Calculations on the reaction Ru(acac)2(CO)2(g) + 2 O3(g) → Ru(s) + 12 CO(g) + 7 H2(g) (acac: acetylacetonate) with RPBE//rev-vdW-DF2 (remark: this method missed its lab check, putting depositions too far uphill) yield an electronic energy change of the reaction, ΔE of -0.96 eV, a Gibbs reaction energy at 200 °C, all gases at 1 bar each of -14.05 eV, a Gibbs reaction energy at 300 °C, all gases at 1 bar each of -16.35 eV and a Gibbs reaction energy at 400 °C, all gases at 1 bar each of -18.65 eV.
Calculations on the reaction IrF6(g) + B2H6(g) → Ir(s) + 2 BF3(g) + 3 H2(g) with rev-vdW-DF2 (remark: this method missed its lab check, putting depositions too far uphill) yield an electronic energy change of the reaction, ΔE of -12.25 eV, a Gibbs reaction energy at 200 °C, all gases at 1 bar each of -14.32 eV, a Gibbs reaction energy at 300 °C, all gases at 1 bar each of -14.69 eV and a Gibbs reaction energy at 400 °C, all gases at 1 bar each of -15.06 eV.
With rev-vdW-DF2, we obtain for the reaction Mo(PhMe)2(g) + 3 H2(g) → Mo(s) + PhMe(g) + 7/2 C2H4(g) (remark: this method missed its lab check, putting depositions too far uphill) an electronic energy change of the reaction, ΔE of 0.00 eV, a Gibbs reaction energy at 200 °C, all gases at 1 bar each of -0.78 eV, a Gibbs reaction energy at 300 °C, all gases at 1 bar each of -1.02 eV and a Gibbs reaction energy at 400 °C, all gases at 1 bar each of -1.24 eV.
Calculations on the reaction Rh(hfac)(CO)2(g) + 1/2 H2(g) + 2 O2(g) → Rh(s) + CF3CHO(g) + CF2O(g) + 2 CO2(g) + 2 CO(g) + HF(g) (hfac: hexafluoroacetylacetonate) with RPBE//rev-vdW-DF2 (remark: this method missed its lab check, putting depositions too far uphill) yield an electronic energy change of the reaction, ΔE of -7.19 eV, a Gibbs reaction energy at 200 °C, all gases at 1 bar each of -9.96 eV, a Gibbs reaction energy at 300 °C, all gases at 1 bar each of -10.51 eV and a Gibbs reaction energy at 400 °C, all gases at 1 bar each of -11.06 eV.